Relaxed structures from a DFT study of the aqueous oxidation of the Si-Si bond of SiH(SiH3)2-SiH3 (a cluster model of silicon) by HO2⁻; 2 further explicit waters, multistep oxidation

They can include metastable forms and fragments. Learned potentials proposed many of the starting structures.

The products' complex (15 H, 4 O and 4 Si atoms, charge -1, singlet), relaxed in B3LYP-D4 in a continuum of water:
23
pbc="F F F"
Si 0.757 0.167 -2.638
Si -0.513 -0.958 -0.996
Si 0.905 -2.585 -0.034
Si 1.472 0.87 2.404
O -1.132 0.053 0.111
O 0.07 0.016 2.362
O -3.745 0.164 0.561
O -0.819 2.678 -0.224
H -0.057 1.128 -3.436
H 1.869 0.941 -2.018
H 1.368 -0.799 -3.596
H -1.574 -1.72 -1.733
H 0.233 -3.343 1.06
H 2.139 -1.98 0.54
H 1.338 -3.577 -1.061
H 2.12 0.909 1.066
H 1.253 2.274 2.848
H 2.39 0.218 3.373
H -0.45 0.034 1.477
H -4.073 0.877 -0.006
H -2.763 0.123 0.373
H -0.922 1.69 -0.111
H 0.134 2.819 -0.32

An intermediate (15 H, 4 O and 4 Si atoms, charge -1, singlet), relaxed in B3LYP-D4 in a continuum of water:
23
pbc="F F F"
Si -1.351 0.769 -2.492
Si -0.077 1.716 -0.766
Si 2.172 1.245 -1.233
Si -0.508 1.133 1.503
O -1.967 -1.234 1.809
O -1.367 -0.4 0.764
O 0.212 -2.927 2.339
O 0.253 -2.276 -0.317
H -1.062 1.397 -3.813
H -1.081 -0.687 -2.63
H -2.811 0.935 -2.244
H -0.214 3.2 -0.899
H 3.07 1.751 -0.157
H 2.642 1.834 -2.519
H 2.38 -0.229 -1.323
H 0.258 2.429 1.935
H -1.781 1.528 2.186
H 0.4 0.234 2.288
H -0.325 -1.517 -0.031
H 0.426 -2.792 1.384
H -1.215 -1.807 2.098
H 1.043 -1.864 -0.699
H 0.9 -2.441 2.819

An intermediate (15 H, 4 O and 4 Si atoms, charge -1, singlet), relaxed in B3LYP-D4 in a continuum of water:
23
pbc="F F F"
Si 1.667 0.133 -2.059
Si 0.088 0.827 -0.477
Si -2.176 0.913 -1.07
Si 0.793 1.555 1.645
O -0.085 -0.98 0.332
O -0.508 -1.992 -0.628
O 2.277 -1.994 1.201
O -1.902 -1.127 2.357
H 1.187 0.433 -3.441
H 2.062 -1.304 -2.043
H 2.924 0.92 -1.883
H 0.255 2.311 -0.991
H -2.335 1.208 -2.524
H -2.981 -0.315 -0.792
H -2.847 2.029 -0.341
H -0.135 2.621 2.125
H 0.904 0.557 2.746
H 2.134 2.196 1.512
H -1.473 -2.019 -0.5
H 1.414 -1.625 0.878
H 2.718 -2.315 0.401
H -2.75 -0.96 1.92
H -1.232 -1.07 1.629
